When V_Ga in hexagonal GaN (total magnetic moment 3 μB for q = 0 and 2 μB for q = -1) is calculated with HSE06 hybrid DFT (remark: the spin is unsure), the mass-weighted lattice relaxation ΔQ between the 0 and -1 charge states is 1.74 amu^½ Å and the largest atom displacement on changing charge state, 0/-1 is 0.08 Å.

We ran r2SCAN meta-GGA on Te_O in quartz (SiO2) (P3221) (total magnetic moment 1 μB for q = +3 and 2 μB for q = +2) (remark: it has rearranged away from the named sites; an unsure charge correction; one charge would lose its carrier to a band) and found that its mass-weighted lattice relaxation ΔQ between the +3 and +2 charge states is 7.89 amu^½ Å and its largest atom displacement on changing charge state, +3/+2 is 0.57 Å.